{"formula": "Si–N bond cleavage in Si(NH2)2(OH)-NHSiH3 (a silicon nitride cluster model) by HF2⁻ with NH4⁺ in aqueous solution", "case": "3 more waters included explicitly, 1 mol dm⁻³ etchant with its components already associated, proceeds associatively", "xc": "r²SCAN-D4/SMD//B3LYP-D4", "remark": "this method missed its lab check", "Gibbs free energy change for forming the third intermediate (adduct) from the isolated reactants at 25 °C [kJ/mol]": -51.3, "G_rel of the 4th TS (H transfer, 25 °C, zero at separated reactants) [kJ/mol]": -34.8, "free energy of the adduct INT4 relative to the isolated reactants at 25 °C [kJ/mol]": -32.4, "Gibbs energy change from the isolated reactants to the fifth transition state (H transfer) at 25 °C [kJ/mol]": -28.3, "free-energy difference at 25 °C (fifth intermediate, an adduct, minus separated reactants) [kJ/mol]": -26.7, "Gibbs energy of the sixth activated complex (Si-N cleavage) minus the summed Gibbs energies of the isolated reactants at 25 °C [kJ/mol]": -14.2}
{"formula": "gaseous YH(OMe)2", "case": "name: hydridodimethoxoyttrium", "xc": "ωB97M-V without VV10//ωB97X-D3(BJ)", "remark": "not checked against measurements", "electronic contribution to the mean static polarizability [Å^3]": 11.8}
{"formula": "BPSG with an atomic ratio B:P:Si = 3:2:14 (modeled as Si28B6P4O75)", "case": "reaction P-O + H2O → P-OH + H-O of one molecule with one P-O bond, at one 1.58 Å bond chosen for a low-energy saddle point, where the P under attack has 4 O neighbours and the leaving O has 1 P and 1 Si, its other bond lying at 131° to this one", "xc": "PBE0-D3(BJ) on r²SCAN+rVV10 geometries", "remark": "not checked against measurements; the glass is a bond-switching model; other bonds change too", "pre-reactive complex energy relative to the separated reactants (free molecule and empty glass) [eV]": -0.56}
{"formula": "amorphous InGaZnO4 of low density (5.53 g/cm³)", "case": "O atom (bonded to 1 In and 2 Zn; to 2 In and 2 Zn without the defect; 3.35 Å from the defect) at interstitial H (charge +1; as a hydroxyl; nearest metals In at 2.6 Å, Ga at 2.6 Å, In at 3.0 Å, Ga at 3.0 Å and Zn at 3.5 Å)", "xc": "r2SCAN", "remark": "such values missed their lab check; a learned potential made the glass; includes a lasting rearrangement of the glass", "C_Q (e²qQ/h) of ¹⁷O [MHz]": 2.88, "electric field gradient asymmetry parameter": 0.09}
{"formula": "Ta", "sg": "Im-3m", "case": "interstitial B at the coherent twin boundary on (112), after sliding sideways from the ideal structure", "xc": "RPBE on r²SCAN geometries", "remark": "not checked against measurements; may be too low, as whole planes slid; may not be converged with the cell's size", "minimum segregation energy over the fault sites (E_seg < 0 when bound) [eV]": -0.534}
{"formula": "Si-Si scission by HF2⁻(aq) (Si model cluster: Si(OH)3-SiH3)", "case": "extra explicit waters: 2, etchant: 1 M, mechanism: associative", "xc": "DLPNO-CCSD(T)/CBS//B3LYP-D4 plus ωB97M-V/SMD solvation", "remark": "this method missed its lab check", "Gibbs energy change ΔG for forming the prereaction complex from the separated reactants at 25 °C [kJ/mol]": 7.2, "ΔG‡(TS1) vs. separated reactants (Si–F formation, 25 °C) [kJ/mol]": 50.6, "Gibbs free energy of the intermediate (adduct) relative to the separated reactants at 25 °C [kJ/mol]": 28.6, "free energy of the second transition state (Si–Si bond breaking with hydrogen transfer) with respect to the isolated reactants at 25 °C [kJ/mol]": 52.1, "Gibbs free energy of the product complex relative to the separated reactants at 25 °C [kJ/mol]": -111.1}
{"formula": "pristine W(110)", "case": "O atom (in ClMoO2; bonded to Mo, and to 2 W of the surface) of the adsorbed product of the step MoO2Cl2 → MoO2Cl* + Cl*, 0.88 nm⁻² coverage", "xc": "r²SCAN on r²SCAN+rVV10 geometries", "remark": "the product may have lower forms", "net Bader charge of the oxygen atom in the ground state [e]": -1.13, "q_Bader(O) with the core hole (hole charge included) [e]": -0.77, "screening electrons gained by the adsorbate with the core hole (Bader count, which overstates charge transfer)": 0.77}
{"formula": "fluorinated wz-ZnO(10-10), 11.9 F nm⁻²", "case": "ligand transfer F* + Sn(acac)2 → acac* + SnF(acac), which hands acac to a top Zn atom (originally bonded to 4 F and 1 O), periodic surface cell, 1.34 nm² in area", "xc": "ωB97M-V//r²SCAN+rVV10", "remark": "not checked against measurements; the product has a lower form; the surface is metastable, as it has a lower form", "reaction energy from the separated reactants to the separated products [eV]": -0.45, "energy of the desorbed gaseous product relative to its adsorbed state [eV]": 1.97}
{"formula": "a free-standing (001) film of 7 cation layers cut from monoclinic (P21/c) HfO2", "case": "bare", "xc": "r²SCAN+rVV10", "remark": "not checked against measurements", "σ_surf along the 5.09 Å cell vector (tension-positive convention) [N/m]": 3.15, "surface stress ⊥ 5.09 Å cell edge (+ tensile, − compressive) [N/m]": 4.36, "magnitude of the surface stress fxy (x along the 5.09 Å cell edge) [N/m]": 0.02}
{"formula": "[Ni(SO4)(H2O)5] dissolved in water", "case": "octahedral, triplet, ligand bound by 1 sulfuryl O; ligand, in any protonation state: sulfate", "xc": "B3LYP-D4/C-PCM with no outer waters", "highest harmonic vibrational frequency [1/cm]": 3825}
{"formula": "amorphous In-Ga-Zn-O (In:Ga:Zn = 1:3:2)", "case": "Ga atom (bonded to 4 O; 3.67 Å from the defect) at an O vacancy holding one H (charge +1; as H on metal; the missing O was bonded to 2 In, 1 Ga and 1 Zn; nearest metals In at 2.1 Å, In at 2.2 Å, Ga at 2.2 Å, Zn at 2.6 Å and Zn at 3.6 Å)", "xc": "LAK on r²SCAN geometries", "remark": "such values missed their lab check; a learned potential made the glass", "nuclear quadrupole coupling constant C_Q of ⁷¹Ga [MHz]": 11.0}
{"formula": "amorphous Si3N4 with 4.3 NH2 and 4.3 NH per nm²", "case": "reaction N-H* + Ru(tmm)(CO)3 → N-Ru(CO)3(tmm·H)* (Ru(tmm)(CO)3 = tricarbonyl(trimethylenemethane)ruthenium) at a full inhibitor layer of hexafluoroacetylacetone (enol) (bound by Hhfac + NH2* → C5HO2F6* + NH3; 1.7 per nm²), 1.16 nm² cell", "xc": "optB88-vdW//r²SCAN+rVV10", "remark": "not checked against measurements; its edge-sharing tetrahedra may be unusually reactive; one patch of a glass that a learned potential made; the slab has a lower form", "reaction energy from the separated reactants to the adsorbed products [eV]": 0.89}
{"formula": "the gas-phase dissociative electron attachment e⁻ + PhSH → Ph⁻ + SH", "case": "parent molecule: benzenethiol", "xc": "B2GP-PLYP-D3(BJ)//ωB97X-D3(BJ)", "remark": "not checked against measurements", "0 K thermochemical threshold energy [eV]": 2.64}
{"formula": "α-quartz GeO2", "sg": "P3121, no. 152", "case": "interstitial W atom (W_i)", "xc": "r²SCAN with HSE06 band edges", "remark": "a lower state may be missing; a further charge may be stable", "highest stable charge q [e]": 4, "minimum stable charge state [e]": 2}
{"formula": "amorphous Ga-Zn oxide (Ga:Zn = 1:2)", "case": "O atom (bonded to 1 Ga and 3 Zn; 3.60 Å from the defect) at an O vacancy holding one H (charge +1; as H on metal; the missing O was bonded to 4 Zn; nearest metals Zn at 1.8 Å, Zn at 2.0 Å, Zn at 2.5 Å, Zn at 3.0 Å and Ga at 3.0 Å)", "xc": "LAK on r²SCAN geometries", "remark": "such values missed their lab check; a learned potential made the glass", "C_Q (e²qQ/h) of ¹⁷O [MHz]": -1.93}
{"formula": "FeSi-type CoSi", "case": "substitutional Be on the Co site (BeCo)", "xc": "PBEsol", "remark": "not checked against measurements", "V_rel [Å^3]": 0.8, "rate of change of formation energy with (001) in-plane biaxial tensile strain [meV/%]": -15, "∂E_form/∂ε for [100] uniaxial loading with free lateral relaxation, tensile strain positive [meV/%]": -5}
{"formula": "hexagonal Ru", "sg": "P63/mmc, no. 194", "case": "unsupported (10-10) film with a thickness of 0.7 nm, made, ordered fluorine adlayer of 8.7 atoms per nm² on top of a slab of 6 atomic layers, each face cut at a plane of ruthenium 0.78 Å above the next plane", "xc": "PBEsol on rescaled r²SCAN geometries", "remark": "functionals differ widely on its moments", "N(EF) per atom of the conductor [states/(eV atom)]": 1.40}
{"formula": "splitting of surface-bound CH3C(CH3)NC into surface-bound CH3C(CH2)NC and H on the Ni/Si-terminated (111) face of NiSi already carrying 13.0 adsorbed silicon atoms per square nanometer", "case": "slab area 1.16 × 10⁻¹⁴ cm² per cell", "xc": "optB88-vdW//rev-vdW-DF2", "remark": "the same calculation in rev-vdW-DF2 missed its lab check on clean surfaces' barriers", "activation energy (Ea) relative to the adsorbed reactant state [eV]": 0.79, "TS energy shift, covered minus clean surface, gas-referenced [eV]": -0.04}
{"formula": "Ga-Zn-O in the amorphous phase (Ga:Zn at. ratio 2:1)", "case": "Zn atom (bonded to 4 O at 1.99 to 2.04 Å), pristine structure from quench run 1", "xc": "r2SCAN", "remark": "such values missed their lab check; a learned potential made the glass", "⁶⁷Zn NMR quadrupolar coupling parameter C_Q [MHz]": -9.7, "electric field gradient asymmetry parameter": 0.64}
{"formula": "methylated amorphous SiO2 (a model of SiOCH), with 2.8 Si-CH3 and 1.4 OH per nm²", "case": "1,2,4-triazole adsorbed, 1.45 nm² cell", "xc": "r²SCAN+rVV10", "remark": "not checked against measurements; one patch of a glass that a learned potential made; the slab may have a lower form", "adsorption energy of the intact molecule, negative when bound [eV]": -0.99}
{"formula": "cubic ScAl3", "sg": "Pm-3m, no. 221", "case": "substitutional In on the Al site (InAl)", "xc": "RPBE on r²SCAN geometries", "remark": "not checked against measurements", "dissolution energy of In with elemental bulk In and Al as reference states [eV]": 0.56}
{"formula": "zinc-blende InAs", "sg": "F-43m", "case": "F on As's site", "xc": "DD-RSH-CAM", "remark": "this charge state isn't settled", "minimum F–In interatomic distance in charge state +2 [Å]": 2.21, "fluorine displacement from the lattice site in the +2 charge state [Å]": 0.81, "minimum F–In interatomic distance in charge state 0 [Å]": 2.19, "fluorine displacement from the lattice site in the 0 charge state [Å]": 1.16}
{"formula": "isolated Br atom on suspended monolayer h-BN with one N monovacancy", "case": "the relaxed defect's two sides differ, and one is called the upper", "xc": "transition-state theory on r²SCAN+rVV10", "remark": "not checked against measurements; the atom probably desorbs more easily than it passes; assumes that the spin changes freely; rough, by a factor of ten or more; no tunnelling", "log10 of the rate of crossing the barrier through the sheet in s⁻¹ (from where it lands from above, 25 °C)": -99.1, "log10 of the prefactor for crossing the barrier through the sheet in s⁻¹ (from where it lands from above, 25 °C)": 11.5, "log10 of the rate of crossing the barrier through the sheet in s⁻¹ (from where it lands from above, 400 °C)": -37.4, "log10 of the prefactor for crossing the barrier through the sheet in s⁻¹ (from where it lands from above, 400 °C)": 11.5}
{"formula": "single Mo adatom on fcc Co(111)", "xc": "RPBE", "remark": "the same calculation in r2SCAN+rVV10 missed its lab check on barriers", "minimum activation energy for surface diffusion by hopping [eV]": 0.343}